DFT results

According to r²SCAN ΔSCF on r²SCAN+rVV10 geometries, a C atom (in C4H8O; bonded to H, O and C, and to C of the surface) of reacted butanal (turned into C5H11O (with CH3 from the slab, on Si)) on a-SiO$_2$ capped with 2.1 trimethylsiloxy and 2.1 OH groups per nm² (coverage = 0.69/nm2) (remark: not checked against measurements; one small patch, and a learned potential made the glass; the surface is metastable, as it has a lower form; other products may be lower) has a core-level C 1s binding-energy shift (relative to C bonded to H, O and C in gaseous butanal) of -2.45 eV, an initial-state part of the C 1s shift (relative to C bonded to H, O and C in gaseous butanal) of -1.08 eV and a final-state (screening) part of the C 1s shift (relative to C bonded to H, O and C in gaseous butanal) of -1.37 eV. At the PBE0-D3(BJ)/SMD//B3LYP-D4 level, the aqueous cleavage of the Si-H bond of SiH(CH3)2-H (a cluster model of hydrogen-rich SiC or SiCO) by water (direct mechanism in pure water, no adduct, 3 extra explicit H2O) (remark: this method missed its lab check; the change with temperature is unreliable) shows a log10 of the Eyring rate per bond in s⁻¹ (80 °C, in pure water) of -9.1 and a log10 of the Eyring rate per bond in s⁻¹ (160 °C, in pure water) of -6.6.